{"compound": "amorphous SiO2 with 4.1 OH per nm², carrying the product of O-H* + Mo(PhEt)2 → O-Mo(PhEt)(PhEt·H)*", "system": "reaction Mo(PhEt)(PhEt·H)* + H2 → MoH(PhEt)* + PhEt·H2, 1.45 nm² cell", "method": "r²SCAN+rVV10", "remark": "not checked against measurements; one patch of a glass that a learned potential made; the precursor's own reaction is doubtful; the slab has a lower form", "final-state energy with products adsorbed, relative to reactants at infinite separation [eV]": 0.46, "reaction energy between isolated reactants and isolated products [eV]": 1.78, "gaseous product desorption energy [eV]": 1.32}
{"compound": "H-covered Ge(001)-2×1", "system": "reaction SiHSiH3(g) + H* → SiH2(SiH3)* (insertion in a surface bond) at a surface Ge atom, 2.56 nm² cell", "method": "r²SCAN+rVV10", "remark": "a structure isn't fully relaxed", "ΔZPE of reaction (separated reactants → product) [eV]": 0.12}
{"compound": "Si dangling bond (back-bonded to two Ge and one O) near the HfO₂/SiO₂/Si₀.₇₅Ge₀.₂₅(001) interface with Si₀.₇₅Ge₀.₂₅ strained to Si", "system": "0.4 Å into the Si0.75Ge0.25 from interface 4, the lower (001) face of Si0.75Ge0.25 against SiO2, total charge 0, reaction: among the atoms of Si-H + HCl, a step that breaks Si-H, O-H and Hf-Cl and forms Si-Cl and H-H", "method": "HISS", "remark": "one path at one site in one model; the products have a lower arrangement; not checked against measurements", "final-state energy EFS measured from the neutral passivated site and gas-phase HCl at infinite separation [eV]": -0.31}
{"compound": "interstitial C near the interface of SiO2 on 4H-SiC(1-100)", "system": "1.1 Å into the amorphous SiO2 from interface 1, bonded to 1 C + 1 O at charge +2, bonded to 1 O + 2 Si at charge -2", "method": "r2SCAN meta-GGA", "remark": "one site in one model; shallow levels aren't counted; includes a wider rearrangement of the stack; the defect moves or rebonds away from this site", "most stable defect charge state at the valence-band edge of 4H-SiC [e]": 2, "equilibrium defect charge with EF aligned to the bottom of the conduction band of 4H-SiC [e]": -1}
{"compound": "a-InGaZnO (In:Ga:Zn = 3:1:2)", "system": "In atom (bonded to 5 O; to 6 O without the defect; 2.35 Å from the defect) at an O vacancy (charge 0; the missing O was bonded to 2 In and 1 Ga; nearest metals In at 1.7 Å, In at 2.3 Å, Ga at 2.4 Å, Ga at 3.1 Å and Zn at 3.5 Å)", "method": "r2SCAN meta-GGA", "remark": "such values missed their lab check, which had only other elements; a learned potential made the glass; it may ionize in a larger cell", "¹¹⁵In C_Q [MHz]": -268, "asymmetry parameter η of the electric field gradient tensor": 0.53}
{"compound": "bare W(110)", "system": "reaction [C2H6N]* + HfCp(OMe)3 → OMe* + [C2H6N]Hf(C5H5)(OMe)2 (HfCp(OMe)3 = (cyclopentadienyl)trimethoxohafnium) at a full inhibitor layer of bis(dimethylamino)dimethylsilane (bound by SiMe2(NMe2)2 → SiC4H12N* + C2H6N*; 1.3 per nm²), 1.48 nm² cell, gas at 10 Pa", "method": "transition-state theory on rev-vdW-DF2//r²SCAN+rVV10", "remark": "not checked against measurements; a structure isn't fully relaxed; from a constrained structure, not a true saddle; with estimated vibrations", "log10 of the rate constant from the adsorbed state in s⁻¹ at 250 °C": -8.7}
{"compound": "fourth transition state in the aqueous cleavage of the Si-O bond of SiF3-OGe(OH)3 (a cluster model of SiGe's oxide) by HF with H3O⁺", "system": "3 further explicit waters, etchant at 1 mol/L, its parts already together, associative path; at this point: Si-O breaks", "method": "B3LYP-D4/C-PCM", "interatomic distance r(Si-O) for the bond to the departing group [angstrom]": 3.004, "imag. freq. (abs. value) [cm-1]": 63}
{"compound": "C₂H₅* → CH₃* + CH₂* on Ru(10-15)", "method": "harmonic transition-state theory on optB88-vdW//rev-vdW-DF2", "remark": "the same calculation in rev-vdW-DF2 missed its lab check on barriers", "base-10 logarithm of the forward reaction rate constant in s⁻¹ at 200 °C": 3.8, "base-10 logarithm of the forward reaction rate constant in s⁻¹ at 300 °C": 5.6, "base-10 logarithm of the forward reaction rate constant in s⁻¹ at 400 °C": 6.8, "log10 of the site-normalized backward rate constant in s⁻¹ at unit coverages, 300 °C": 2.4}
{"compound": "interstitial H near the interface of amorphous Al2O3 on β-Ga2O3(-201)", "system": "0.0 Å into the β-Ga2O3 from interface 2, bonded to 1 O at charge +1, bonded to 1 Ga at charge -1", "method": "r2SCAN meta-GGA", "remark": "one site in one model; shallow levels aren't counted", "stable charge across the gap of β-Ga2O3 [e]": 1}
{"compound": "tetraboron carbide", "space_group": "No. 8", "system": "Cr at an interstitial site", "method": "r²SCAN with HSE06 band edges", "remark": "a lower state may be missing; less sure for a partly filled d or f shell; the host's gap may be too narrow", "(+1/0) donor level above the valence band [eV]": 1.69, "(+1/0) donor level below the conduction band [eV]": 2.11, "(0/-1) acceptor level above the valence band [eV]": 2.92, "(0/-1) acceptor level below the conduction band [eV]": 0.87, "(-1/-2) double acceptor level above the valence band [eV]": 3.28, "(-1/-2) double acceptor level below the conduction band [eV]": 0.52}
{"compound": "ordered Hf₀.₅Zr₀.₅O₂", "space_group": "No. 7", "system": "Zn substituting for Hf, an ordered alloy, in its lowest form at each charge", "method": "r2SCAN meta-GGA", "remark": "a doubtful state; not checked against measurements", "P_min (q = 0), lowest principal value of the elastic dipole tensor Pij (P > 0 for expansion) [eV]": -0.8, "intermediate eigenvalue of the elastic dipole tensor in charge state 0 (positive for lattice expansion) [eV]": 6.4, "maximum eigenvalue of the elastic dipole tensor Pij for q = 0 (positive = expansive) [eV]": 11.6}
{"compound": "polar orthorhombic (Pca21) HfO2 with Mo on 12.5% of the cation sites and compensating vacancies on 6.25% of the cation sites", "system": "stress-free, one quasi-random Hf26Mo4O64 cell", "method": "HSE06 hybrid DFT", "remark": "not checked against measurements", "orientationally averaged ε∞": 4.51}
{"compound": "a-InGaZnO (In:Ga:Zn = 10:1:1)", "system": "In atom (neighbours O at 2.13, 2.16, 2.19, 2.22 and 2.24 Å; H at 1.94 Å; nearest metal In at 3.18 Å; 1.94 Å from the defect) at an O vacancy holding two H (charge 0; as two H on metals; the missing O was bonded to 3 In and 1 Zn; nearest metals In at 2.1 Å, In at 2.2 Å, Zn at 2.3 Å, In at 3.1 Å and In at 3.2 Å)", "method": "LAK on r²SCAN geometries", "remark": "such values missed their lab check, which had only other elements; a learned potential made the glass; the sign means little, as η is near 1", "¹¹⁵In C_Q [MHz]": -115, "asymmetry parameter η of the electric field gradient tensor": 0.90}
{"compound": "Ni/1H-WS₂ free-standing monolayer with one S2 double vacancy, both S atoms of a column removed (one Ni atom)", "method": "RPBE on r²SCAN+rVV10 geometries", "remark": "the same calculation in r2SCAN+rVV10 missed its lab check", "binding energy at the global-minimum site with respect to the free atom, positive if bound [eV]": 3.36, "ΔETS for atom permeation, referenced to the gas-phase atom [eV]": -0.32, "energy at the global minimum site vs. adatom on the pristine sheet [eV]": -0.99, "relative energy of the pass-through transition state (zero: adatom on pristine sheet) [eV]": 2.05}
{"compound": "β-ZrF4(100)", "system": "top Zr atom (originally bonded to 6 F) carrying 4 I (the surface has 4 F fewer), 1.54 nm² cell", "method": "r²SCAN+rVV10", "Bader atomic charge of Zr [e]": 2.21, "total Bader charge on the ligands [e]": -1.87, "distance the Zr atom is displaced outwards [angstrom]": 1.90, "shortest bond distance from the Zr atom to the surface [angstrom]": 2.18, "remaining surface coordination of the Zr atom, ligands excluded": 2}
{"compound": "clean AlN(10-10) surface", "system": "surface N atom (bonded to 3 Al, and to Si of the adsorbate; 0.1 Å above the adsorbate-free surface's top heavy atom) beside reacted SiF4 (split into F3Si (on Al and N) and F (on Al)), coverage 1.08 per nm²", "method": "r²SCAN on r²SCAN+rVV10 geometries", "remark": "other products may be lower", "Q_Bader of N (ground state) [e]": -2.37, "Bader charge on core-ionised N, counting the hole's positive charge [e]": -1.75}
{"compound": "clean Si0.25Ge0.75(001)-2×1, strained to the lattice of Si (−3.0%)", "system": "reaction PH3(g) → PH2* + H* (dissociative adsorption) at the two atoms of one dimer (bare Si and bare Si), 2.36 nm² cell", "method": "rev-vdW-DF2//r²SCAN+rVV10", "remark": "r2SCAN+rVV10 missed its lab check on barriers; one random arrangement of the alloy", "Ea (relative to the adsorbed state) [eV]": 0.71, "transition state energy with respect to the isolated reactants [eV]": -0.30, "reverse barrier [eV]": 1.69}
{"compound": "Langmuir–Hinshelwood step MoCl₅* + H* → MoCl₄* + HCl* on the (321) surface of Mo precovered with 10.8 H per nm²", "system": "1.11 nm² cell", "method": "rev-vdW-DF2", "remark": "this method missed its lab check on clean surfaces' barriers; the layer rearranges into a higher form than its reference, and a lower one may exist; it may split as it lands; only an estimate, as no saddle converged", "ΔE‡ from the separately adsorbed reactants [eV]": 1.61}
{"compound": "clean RuAl(110) surface", "system": "surface Ru atom (bonded to 6 Al and 4 Ru, and to O and C of the adsorbate; 0.1 Å above the adsorbate-free surface's top heavy atom; one of 4 alike) beside intact adsorbed Cr(CO)6, coverage 1.00 per nm²", "method": "PBEsol ΔSCF on r²SCAN+rVV10 geometries", "remark": "its lab check passed, but had no case like this; at best metastable, as a reacted form is lower", "Ru 3d5/2 relative binding energy (substrate line set to zero) [eV]": 0.31}
{"compound": "amorphous In-Ga-Zn oxide (In:Ga:Zn = 1:2:1)", "system": "O atom (bonded to 1 In and 2 Ga; 3.25 Å from the defect) (the lower in coupling of 2 such) at an O vacancy (charge +2; the missing O was bonded to 2 In and 1 Ga; nearest metals Ga at 2.0 Å, In at 2.0 Å, In at 2.9 Å, In at 3.4 Å and Ga at 3.5 Å)", "method": "HSE06 on r²SCAN geometries", "remark": "such values missed their lab check; a learned potential made the glass; includes a lasting rearrangement of the glass", "¹⁷O quadrupolar coupling constant C_Q [MHz]": 6.08}
{"compound": "the gas-phase reaction Hf(NHiPr)(NMe2)3 → HfH(NMe2)3 + HN=CMe2", "method": "transition-state theory on CCSD(T)//PBE0-D3(BJ)", "remark": "not checked against measurements; the saddle lies below the separated products", "log10 of the first-order rate coefficient at the high-pressure limit, in s⁻¹, at 200 °C": -4.3, "log10 of the first-order rate coefficient at the high-pressure limit, in s⁻¹, at 300 °C": -1.3, "log10 of the first-order rate coefficient at the high-pressure limit, in s⁻¹, at 400 °C": 0.8}
{"compound": "In_5 on clean α-Al₂O₃(0001)", "system": "unreacted with the surface", "method": "rev-vdW-DF2", "remark": "the same calculation in r2SCAN+rVV10 missed its lab check; the flat form isn't level", "energy of the heaped or upright form less the flat-lying form [eV]": 0.61}
{"compound": "cubic BAs", "space_group": "F-43m", "system": "Cr on B's site, neutral, 3 unpaired electrons", "method": "r2SCAN meta-GGA", "remark": "rough, as an atom is too loosely held to be harmonic", "bond-stretching force constant k between Cr and its nearest As neighbor [eV/Å²]": 13.5, "bond-stretching force constant between chromium and each of its 2nd to 4th closest arsenic atoms [eV/Å²]": 12.3}
{"compound": "SiH3 adsorbed on Ni/Si-terminated NiSi(111) precovered with 1.9 acac per nm²", "system": "1.54 nm² cell, acac: acetylacetonate", "method": "optB88-vdW//rev-vdW-DF2", "remark": "the same calculation in rev-vdW-DF2 missed its lab check on clean surfaces; the clean surface's cell may differ in width", "adsorption energy difference from the bare surface (positive if weaker) [eV]": 0.10}
{"compound": "a-InGaZnO (In:Ga:Zn = 2:2:1)", "system": "Ga atom (bonded to 4 O; 3.86 Å from the defect) at interstitial H (charge -1; as H on metal; nearest metals Ga at 1.8 Å, Zn at 1.9 Å, In at 2.0 Å, Ga at 3.3 Å and Zn at 3.7 Å)", "method": "r2SCAN meta-GGA", "remark": "not checked against measurements; a learned potential made the glass; usually not the lowest form at this charge; without the cell's charged background, about 0.2 eV higher per unit of positive charge; with the core hole its sign may differ", "initial-state Ga 1s core-level binding energy shift relative to the Ga average in the defect-free film [eV]": 0.11, "Ga 1s binding energy shift in the initial-state approximation, relative to the same atom without the defect [eV]": 0.00}
{"compound": "gaseous tetraethoxysilane (Si(OEt)4)", "system": "C atom (bonded to 3 H and C; one of 4 alike), isolated molecule", "method": "r²SCAN ΔSCF on r²SCAN+rVV10 geometries", "EB(C 1s) (E_vac = 0, calibrated to one experimental line) [eV]": 290.43, "C 1s BE shift from C with 4 bonded H neighbors in CH₄ vapor [eV]": -0.41, "initial-state term of ΔEB(C 1s) relative to C attached to 4 H in CH₄ gas [eV]": 0.22, "screening contribution to the C 1s binding energy shift with respect to C bound to 4 H atoms in gaseous CH₄ [eV]": -0.63}
{"compound": "2,2,6,6-tetramethyl-3,5-heptanedione (enol) adsorbed on TiN(111), with a full layer of O in the places of the next N, and H on one O in three", "system": "coverage 0.62 per nm², intact", "method": "r²SCAN+rVV10", "remark": "an idealized termination", "surface deformation energy [eV]": 0.07, "deformation energy of the adsorbate [eV]": 0.12, "interaction energy of the deformed adsorbate and surface [eV]": -1.46, "E_ads,nl (nonlocal dispersion part of the adsorption energy) [eV]": -0.73}
{"compound": "the Σ3 (33-1)/(1 1 13)[1-10] asymmetric tilt grain boundary in fcc Cu", "method": "LAK + Landauer transport", "remark": "the same calculation in r2SCAN missed its lab check", "RA product [fΩ m²]": 0.118, "1 − T̄ for electrons incident from the (33-1) grain (T̄ = mean transmission probability) [%]": 13.5, "1 − T̄ for electrons incident from the (1 1 13) grain (T̄ = mean transmission probability) [%]": 10.1, "G/A (Landauer) [×10¹⁵ S/m²]": 1.000}
{"compound": "hydrogenated silicon nitride glass (SiN:H, H atomic fraction 20%) represented by Si₄₄N₆₂H₂₆", "system": "reaction Si-H + HBr → Si-Br + H2 of one molecule with one Si-H bond, at one 1.48 Å bond picked as typical, with the attacked Si bonded to 2 H and 2 N, and the leaving H to 1 Si", "method": "r²SCAN+rVV10", "remark": "the glass is a bond-switching model", "zero-point energy correction to the pre-reaction complex energy (relative to the free gas and the empty glass) [eV]": 0.06, "ΔZPE of reaction (free gas + empty glass → reacted glass + gas-phase by-product) [eV]": -0.10}
{"compound": "dissociation of Al(CH₃CH(CH₂)CH₃)F₂* into AlF₂* and CH₃CH(CH₂)CH₃* on Al-terminated Al₃Ta(110)", "method": "optB88-vdW//rev-vdW-DF2", "remark": "the same calculation in rev-vdW-DF2 missed its lab check; an earlier saddle may be higher", "intrinsic activation energy of the surface step, from the adsorbed reactant [eV]": 1.01, "ETS relative to the gas-phase reactant [eV]": -1.30}
{"compound": "InGaZnO₄ (amorphous, low density, 5.24 g/cm³)", "system": "Zn atom (bonded to 5 O; 2.83 Å from the defect) at interstitial H (charge +1; as a hydroxyl; nearest metals In at 2.6 Å, Zn at 2.6 Å, Ga at 2.7 Å, In at 2.8 Å and Zn at 2.8 Å)", "method": "LAK on r²SCAN geometries", "remark": "such values missed their lab check; a learned potential made the glass", "⁶⁷Zn quadrupole coupling constant (C_Q) [MHz]": 23.1}
{"compound": "Gd-substituted wurtzite Ga₀.₇₅Sc₀.₂₅N (4.17% cation-site substitution)", "system": "stress-free, one quasi-random Ga34Sc12Gd2N48 cell", "method": "DFT (PBEsol)", "remark": "the same calculation in HSE06 missed its lab check; 4f levels left out", "calculated band gap (counting any defect levels) [eV]": 2.33}